Calculated properties

crystal, case, theory, remark, "Mo 3d5/2 BE (vs. E_F, one-point calibration to experiment) [eV]", E_B(Mo 3d5/2) − E_B(substrate Mo 3d5/2) [eV]
"Mo(110), with half a layer of O in threefold hollows (2×1)", "surface Mo atom (bonded to O, H and 10 Mo; 1.2 Å below the adsorbate-free surface's top heavy atom; one of 2 alike) beside the adsorbed product of the step H2 → H* + H* (H2 dissociates at a bond to H), coverage 0.89 per nm²", PBEsol ΔSCF on r2SCAN+rVV10 geometries, the product may have lower forms, 228.02, 0.12